DFT results

| compound | symmetry | case | functional | calculated band gap [eV] | expt. |
|---|---|---|---|---|---|
| monoclinic Na$_{2}$RhSbSe$_{4}$ | #11 | superlattice with a 2 + 2 repeat | HSE | 0.80 | - |
| tetragonal ordered Sn$_{0.5}$Ge$_{0.5}$Se$_{2}$ | #82 | superlattice with a 3 + 3 repeat | PBEsol+D3(BJ) | 1.48 | - |
| tetragonal ordered Hf$_{2}$AuAl$_{0.5}$In$_{0.5}$ | #123 | superlattice with a 1 + 1 repeat | rVV10 | 0.00 | - |
| monoclinic AsMgPSn | #9 | - | HSE | 1.68 | - |
| trigonal CNbZr | #156 | superlattice with a 3 + 3 repeat | r²SCAN | 0.00 | - |
| monoclinic ordered Zr$_{0.5}$Ti$_{0.5}$PtSi$_{2}$ | #12 | superlattice with a 2 + 2 repeat | HSE | 0.00 | - |
| Pt4CoNi | P4/nmm | - | LDA | 0.00 | - |
| monoclinic C$_{2}$HfN$_{2}$TaTi$_{2}$ | #12 | superlattice with a 2 + 2 repeat | HISS | 0.00 | - |
| tetragonal GeNi$_{2}$SiY | #129 | superlattice with a 1 + 1 repeat | r2SCAN+rVV10 | 0.00 | - |
| tetragonal Al$_{3}$Fe$_{4}$Si | #123 | - | MGGAC | 0.00 | - |
| monoclinic Al$_{2}$AsBiH$_{2}$Rb$_{2}$ | #6 | superlattice with a 1 + 1 repeat | TASK | 2.20 | - |
| orthorhombic Rh$_{2}$W | #63 | - | GGA-PBEsol | 0.00 | - |
| HfGa2 | P6/mmm | - | r²SCAN | 0.00 | - |
| trigonal HfS$_{2}$Se$_{2}$V | #164 | superlattice with a 2 + 2 repeat | r2SCAN+rVV10 | 0.00 | - |
| orthorhombic Co$_{2}$Ga$_{2}$Sr | #70 | - | HSE | 0.30 | - |
| tetragonal SiSe$_{2}$ (silicon diselenide) | #122 | - | HLE17 | 2.93 | SiSe2 (phase not stated): band gap = 2.4 eV |
| monoclinic ordered Ag$_{2}$Si$_{0.5}$Ge$_{0.5}$STe$_{2}$ | #8 | superlattice with a 2 + 2 repeat | MS-B86bl | 0.26 | - |
| tetragonal ordered Cd$_{0.5}$Hg$_{0.5}$S | #129 | superlattice with a 4 + 4 repeat | HSE | 0.00 | - |
| Ta3Rh | Pm-3n | - | PBEsol+DMFT | 0.00 | band gap = 0 eV (A15, a metal, no gap) |
| tetragonal Mo$_{4}$Ta | #87 | - | LDA | 0.00 | - |
| hexagonal CoNiSi$_{2}$V$_{2}$ | #187 | superlattice with a 1 + 1 repeat | rSCAN | 0.00 | - |
| SrCaAu2Bi2 | P3m1 | 1 + 1 superlattice | HSE | 0.00 | - |
| hexagonal CdSnTe$_{2}$ | #186 | - | HSE | 0.51 | - |
| orthorhombic B$_{3}$MoV | #38 | superlattice with a 1 + 1 repeat | r2SCAN+SOC | 0.00 | - |